{"formula": "Ti5SiAs2", "sg": "No. 140", "xc": "DFT-r2SCAN", "formation energy per atom [eV per atom]": -0.94}
{"formula": "FePS4", "sg": "I222", "xc": "r2SCAN+rVV10", "formation energy per atom [eV per atom]": -0.30}
{"formula": "LaB2N3", "sg": "No. 4", "xc": "DFT-r2SCAN", "formation energy per atom [eV per atom]": -1.43}
{"formula": "Re3SiAs6", "sg": "No. 42", "xc": "r2SCAN+rVV10", "formation energy per atom [eV per atom]": -0.15}
{"formula": "Nb2BiS4", "sg": "No. 164", "xc": "r2SCAN+rVV10", "formation energy per atom [eV per atom]": -1.00}
{"formula": "RuFeSc2", "sg": "No. 139", "xc": "DFT-r2SCAN", "formation energy per atom [eV per atom]": -0.25}
{"formula": "Cs2HgSn", "sg": "P-62m", "xc": "DFT-r2SCAN", "formation energy per atom [eV per atom]": -0.24}
{"formula": "Ti3Ta3Se8", "sg": "P-6", "xc": "r2SCAN+rVV10", "formation energy per atom [eV per atom]": -1.07}
{"formula": "PdSbO4", "sg": "No. 65", "xc": "DFT-r2SCAN", "formation energy per atom [eV per atom]": -1.02}
{"formula": "InCuTl4Te4", "sg": "No. 23", "xc": "r2SCAN+rVV10", "formation energy per atom [eV per atom]": -0.28}
{"formula": "calcium zirconium borate", "sg": "No. 148", "xc": "r2SCAN+U", "formation energy per atom [eV per atom]": -3.26}
{"formula": "CdBaS2", "sg": "No. 122", "xc": "HSEsol", "formation energy per atom [eV per atom]": -1.45}
{"formula": "Na5Mn4O10", "sg": "P1", "xc": "r2SCAN+U", "formation energy per atom [eV per atom]": -1.92}
{"formula": "TiCu4S4", "sg": "No. 121", "xc": "r2SCAN+rVV10", "formation energy per atom [eV per atom]": -0.72}
{"formula": "SnFeNiS4", "sg": "No. 10", "xc": "DFT-r2SCAN", "formation energy per atom [eV per atom]": -0.44}
{"formula": "tantalum tetrachloride", "sg": "No. 12", "xc": "r2SCAN+rVV10", "formation energy per atom [eV per atom]": -1.63, "observed": "formation enthalpy -705 kJ/mol (monoclinic, 298 K)"}
{"formula": "ReNiCa2O6", "sg": "No. 14", "xc": "DFT-r2SCAN", "formation energy per atom [eV per atom]": -2.34}
{"formula": "HgAgSbSe4", "sg": "No. 82", "xc": "r2SCAN+rVV10", "formation energy per atom [eV per atom]": -0.15}
{"formula": "La326", "sg": "No. 139", "xc": "r2SCAN+U", "formation energy per atom [eV per atom]": -2.79}
{"formula": "AuCs2Sb", "sg": "No. 63", "xc": "DFT-r2SCAN", "formation energy per atom [eV per atom]": -0.63}
{"formula": "Ra2PbTeO6", "sg": "R-3", "xc": "DFT-r2SCAN", "formation energy per atom [eV per atom]": -2.06}
{"formula": "AgSr2O3", "sg": "No. 71", "xc": "DFT-HSE06", "formation energy per atom [eV per atom]": -1.85}
{"formula": "RuFeSr2O6", "sg": "No. 127", "xc": "r2SCAN+U", "formation energy per atom [eV per atom]": -2.25}
{"formula": "VYO3", "sg": "No. 62", "xc": "r2SCAN+rVV10", "formation energy per atom [eV per atom]": -3.37}